First-principles data

ScFe (I4/mcm)
functional: DFT-PBEsol
G: 38 GPa
Young's modulus of elasticity: 103 GPa

oxovanadium(V) phosphate (VO(PO$_{4}$)) (Cmcm)
functional: DFT-r2SCAN
G: 61 GPa
Young's modulus of elasticity: 159 GPa

Rb$_{13}$Fe$_{17}$O$_{32}$ (I$\bar{4}$)
functional: r2SCAN+U
G: 25 GPa
Young's modulus of elasticity: 65 GPa

rubidium polyphosphate (RbPO$_{3}$) (P2$_{1}$/c)
functional: DFT-r2SCAN
G: 15 GPa
Young's modulus of elasticity: 38 GPa

lithium aluminum hexafluoride (Li$_{3}$AlF$_{6}$) (C2/m)
functional: DFT-r2SCAN
G: 36 GPa
Young's modulus of elasticity: 86 GPa

Cu$_{2}$AuSn (Pmmn)
functional: DFT-r2SCAN
G: 29 GPa
Young's modulus of elasticity: 79 GPa

Li$_{2}$HfTeO$_{6}$ (R3)
functional: r2SCAN+rVV10
G: 104 GPa
Young's modulus of elasticity: 251 GPa

Li$_{2}$NiAlCrO$_{5}$ (R3m)
functional: r2SCAN+U
G: 78 GPa
Young's modulus of elasticity: 198 GPa